Computed values

compound, space group, case, method, remark, result
bare Ru(0001), -, "C atom (bonded to 3 H and C; one of 6 alike) of intact adsorbed SiH2(NHtBu)2, coverage 0.63 per nm²", RPBE ΔSCF on r2SCAN+rVV10 geometries, "not checked against measurements; at best metastable, as a reacted form is lower", "core-level C 1s binding-energy shift (relative to C bonded to 3 H and C in gaseous SiH2(NHtBu)2, after adding the adsorbate-free surface's work function) -0.48 eV"
amorphous Ga-Zn oxide (Ga:Zn = 1:1), -, "O atom (neighbours Ga at 1.83 Å (which has 4 O), Ga at 1.86 Å (4 O), Zn at 2.03 Å (4 O)), defect-free, quenched sample 6, 1 eV broadening, energy scale calibrated to ZnO's measured peak", r2SCAN with a full core hole, not checked against measurements; a learned potential made the glass, peak cross-section of the O K-edge absorption (1st of 4 peaks) 0.97 Mb; peak cross-section of the O K-edge absorption (2nd of 4 peaks) 0.90 Mb; peak cross-section of the O K-edge absorption (3rd of 4 peaks) 0.81 Mb; peak cross-section of the O K-edge absorption (4th of 4 peaks) 0.37 Mb
aluminium arsenide, F4̄3m, under [221] uniaxial tensile stress, r2SCAN, -, strain energy (at 1% tensile strain) 0.9 meV/atom; strain energy (at 2.5% tensile strain) 5.6 meV/atom; strain energy (at 5% tensile strain) 21.7 meV/atom; strain energy (at 7.5% tensile strain) 47.0 meV/atom; strain energy (at 10% tensile strain) 80.2 meV/atom; strain energy (at 12.5% tensile strain) 119.8 meV/atom
sapphire (aluminum(III) oxide), -, "Si–Mg complex (Si_Al–Mg_Al), charge -1, spin 1/2, about C1 symmetry, nucleus: O with 3 Al at 1.79 to 1.92 Å, 2.35 Å from the atom with the most spin", DD-PBE0 on HSE06 geometries, this charge is never the stable one, isotropic ¹⁷O hyperfine coupling a -110 MHz; axial ¹⁷O hyperfine coupling b (A∥ = a + 2b) -13.5 MHz; quadrupole coupling eQVzz/h of ¹⁷O 2.64 MHz; net spin on the atom (in its Voronoi cell) 0.097 electrons
"W(NtBu)2(NMe2)2 adsorbed on 4H-SiC(0001), with one H on each top Si atom", -, "adsorbed without dissociation, 0.64/nm²", r2SCAN+rVV10, -, shortest nonbonded distance from adsorbate H to surface H 2.35 Å
Ir(acac)(CO)₂* → Ir(CO)₂* + acac* (acac = acetylacetonate) on Ir(211) with a preadsorbed CH₃ layer of 6.6 per nm², -, "1.82 nm² cell, acac: acetylacetonate", harmonic transition-state theory on RPBE//rev-vdW-DF2, "may be too fast, as any rise to the separated fragments isn't counted; the reactant is unbound in this method, so this means little", log10 of the forward rate constant in s⁻¹ (200 °C) 13.0; log10 of the forward rate constant in s⁻¹ (300 °C) 13.1; log10 of the forward rate constant in s⁻¹ (400 °C) 13.1
reaction Co(tmeda)Cl2* → Co(tmeda)Cl* + Cl* on Co/Si-terminated CoSi(100) precovered with 10.2 H per nm², -, "1.56 nm² cell, tmeda: tetramethylethylenediamine", harmonic transition-state theory on optB88-vdW//rev-vdW-DF2, "the same calculation in rev-vdW-DF2 missed its lab check on clean surfaces' barriers; may be too fast, as any rise to the separated fragments isn't counted", "log10 of the forward rate constant in s⁻¹ (200 °C) 13.0; log10 of the forward rate constant in s⁻¹ (300 °C) 13.1; log10 of the forward rate constant in s⁻¹ (400 °C) 13.1; log10 of the reaction probability per collision from the gas (300 °C, if the layer doesn't block it) 0.0"
otherwise H-covered Si(110), -, "band of the bend of SiH bonded to three Si (4 modes per cell) at the reacting site after the step PH3(g) → PH2* + H* (at two bonded surface atoms (bare Ge and bare Ge)), 1.3 nm² cell", r2SCAN+rVV10, not checked against measurements; the product may have lower forms, "infrared intensity (per cell, field normal to the surface) 0.9 km/mol"
gaseous Cl2O, -, name: dichlorine monoxide, G0W0@ωB97X-D3(BJ)//ωB97X-D3(BJ), -, "binding energy of occupied level 1 (counted from the highest, with levels of like energy grouped) 11.0 eV; binding energy of occupied level 2 (counted from the highest, with levels of like energy grouped) 12.4 eV; binding energy of occupied level 3 (counted from the highest, with levels of like energy grouped) 12.7 eV; binding energy of occupied level 4 (counted from the highest, with levels of like energy grouped) 13.0 eV; binding energy of occupied level 5 (counted from the highest, with levels of like energy grouped) 16.2 eV; binding energy of occupied level 6 (counted from the highest, with levels of like energy grouped) 16.6 eV"
diffusion of the pair of substitutional Cu and a vacancy on Rh sites along the Σ5 (310)[001] symmetric tilt grain boundary in CsCl-type RhAl, -, -, RPBE, not checked against measurements, "migration barrier (along [001]) 1.84 eV; migration barrier (along [1-30]) 4.22 eV; migration barrier in the easiest direction minus the bulk's -1.26 eV; migration barrier in the easiest direction minus the bulk's, plus the segregation energy -2.51 eV"
Ga-Zn-O in the amorphous phase (Ga:Zn at. ratio 1:5), -, "O atom (bonded to 1 Ga and 2 Zn; 3.17 Å from the defect) at an O vacancy holding two H (charge +2; as one H on metal and a hydroxyl; the missing O was bonded to 1 Ga and 3 Zn; nearest metals Ga at 1.8 Å, Zn at 1.9 Å, Zn at 2.5 Å, Ga at 3.2 Å and Zn at 3.2 Å)", HSE06 on r2SCAN geometries, such values missed their lab check; a learned potential made the glass, quadrupole coupling C_Q of ¹⁷O 3.95 MHz
titanium, P6₃/mmc, iridium impurity atoms dissolved, RPBE on r2SCAN geometries, the same calculation in r2SCAN missed its lab check on differences between solutes; this route is in doubt, "equilibrium activation energy of diffusion by vacancies, from its most stable site 2.69 eV"
fcc nickel, -, "Co–vacancy pair (V_Ni–Co_Ni), in the lowest-lying minimum on its diffusion path", RPBE, -, local moment on the solute 1.8 μB; change in the total moment from the defect 0.5 μB
bare (110) face of GaAs, -, "O atom (bonded to Ru, and to As and Ga of the surface) of intact adsorbed RuO4, adsorbate coverage of 0.74 per nm²", PBEsol ΔSCF on r2SCAN+rVV10 geometries, "not checked against measurements; partly dissociated, with a bond stretched by over 18%; a bond of the surface opens; less sure, as electrons probably drifted into a level that the hole pulls down", core-level O 1s binding-energy shift (relative to O bonded to Ru in gaseous RuO4) -3.43 eV
"bare, unpassivated (101) surface of the anatase polymorph of TiO₂", -, "S atom (bonded to H and C, and to Ti of the surface) of intact adsorbed EtSH, adsorbate coverage of 0.86 per nm²", r2SCAN on r2SCAN+rVV10 geometries, -, "Bader charge of S (ground state) -0.06 e; Bader charge of S (with the core hole, counting its charge) -0.08 e; adsorbate's gain of Bader electrons with the core hole (which overstates the charge transfer) 0.18"
amorphous phase of InGaZnO₄, -, "reaction In-O + H2 → In-H + H-O of one molecule with one In-O bond, typical In–O bond of 2.18 Å, with 5 O around the attacked In and 1 Ga, 1 Zn and 1 In on the leaving O, at angles of 114° and 126° to the bond", r2SCAN+rVV10, this method missed its lab check on reaction energies; a learned potential made the glass; other bonds change too; the search is unsure in glasses with a metal; reducing the cations instead may be far more favourable, "free energy of reaction (each gas at 1 bar, 25 °C) 1.62 eV; free energy of reaction (each gas at 1 bar, 400 °C) 2.12 eV; free energy of reaction (each gas at 1 bar, 900 °C) 2.77 eV"
ferroelectric o-phase (Pca21) Hf₀.₅Zr₀.₅O₂ (001) layer between two grounded V (111) contacts, -, "8-cation-layer monodomain ordered-alloy film, abrupt interfaces, body-centered cubic vanadium strained to match, cubic fluorite as the polarization reference", r2SCAN+rVV10, not checked against measurements; an electrode reconstructed, out-of-plane zero-field polarization of the structure in the film's middle (counted from cubic fluorite) 56.8 μC/cm²; electric displacement field in the film's middle 57.4 μC/cm²; out-of-plane strain in the film's middle (relative to the bulk at the same in-plane lattice) 0.0 %
NH₃ on Cl-precovered Mo(321) (7.2 Cl/nm²), -, slab area 1.11 × 10⁻¹⁴ cm² per cell, rev-vdW-DF2, -, net Bader charge on the adsorbate 0.09 e; work function change on adsorption -0.22 eV; highest harmonic wavenumber of the adsorbate 3397 cm-1
reaction Al(CH3)(Cp)* → Al(CH3)* + (Cp)* on Al/Cu-terminated θ-CuAl2(101), -, -, harmonic transition-state theory on r2SCAN+rVV10//rev-vdW-DF2, the same calculation in rev-vdW-DF2 missed its lab check on barriers, "log10 of the forward rate constant in s⁻¹ (200 °C) 9.8; log10 of the forward rate constant in s⁻¹ (300 °C) 10.3; log10 of the forward rate constant in s⁻¹ (400 °C) 10.6; log10 of the backward rate constant in s⁻¹ (300 °C, per site at unit coverages) 8.9"
"amorphous SiOCN (hydrogen content 11 at.%, cell composition Si₄₀O₄₀N₁₈C₁₀H₁₄)", -, "reaction Si-O + HCl → Si-Cl + H-O of one molecule with one Si-O bond, at the TS for a typical Si–O bond with length 1.62 Å and Si–O–Si angle 120°, attacked Si having 3 O and 1 N neighbors, leaving O having 2 Si", r2SCAN+rVV10, the glass is a bond-switching model; the attacked bond doesn't fully break; a higher saddle may lie on the way, distance from the attacked Si to the leaving O 1.78 Å; distance from the attacked Si to the molecule's Cl 2.80 Å; distance from the molecule's Cl to the transferred H 3.57 Å; distance from the leaving O to the transferred H 0.98 Å
In-Zn-O in the amorphous phase (In:Zn at. ratio 1:5), -, "O atom (bonded to 1 In and 3 Zn; 3.86 Å from the defect) at an O vacancy holding one H (charge +1; as H on metal; the missing O was bonded to 2 In and 2 Zn; nearest metals Zn at 2.0 Å, In at 2.2 Å, Zn at 2.3 Å, In at 2.4 Å and In at 2.8 Å)", LAK on r2SCAN geometries, "such values missed their lab check; a learned potential made the glass; the sign means little, as η is near 1", quadrupole coupling C_Q of ¹⁷O 2.98 MHz
gaseous Fe(iPr-amd)2, -, "name: bis(N,N'-diisopropylacetamidinato)iron", ωB97X-D3(BJ), -, Fe-N distance (center to ligand) 2.051 Å; smallest N-Fe-N angle 65 degrees; largest N-Fe-N angle 141 degrees
SiO2 on 4H-SiC(11-20), -, Si atom (bonded to 3 O at 1.59 to 1.63 Å and 1 Si at 2.39 Å; 1.1 Å from the defect's centre; 4.2 Å into the amorphous SiO2 from the interface) at an O vacancy (charge 0; 3.1 Å into the amorphous SiO2 from the interface) in a stack, HSE06 ΔSCF, atoms' shifts narrowly missed their lab check; one small model of the interface; the frozen core made Si's shifts 12% too large in test molecules; includes this model's interface dipole, core-level Si 2p binding-energy shift (relative to the mean line inside the 4H-SiC without the defect) 1.73 eV
O interstitial near the amorphous ZrO₂/amorphous Al₂O₃ interface, -, "depth 4.4 Å in amorphous ZrO₂ measured from interface 2, bonds to 2 O and 1 Zr in the +2 charge state and to 3 Zr in the -2 state", HSE06, one site in one model; the glass itself may hold the carrier; this method missed its lab check; includes rebonding, vertical level above valence band of amorphous ZrO2 (charge +2 to +1) 4.65 eV; relaxation energy after the vertical transition (charge +2 to +1) 4.24 eV; mass-weighted displacement ΔQ between the charge states (+2/+1) 7.9 amu^½ Å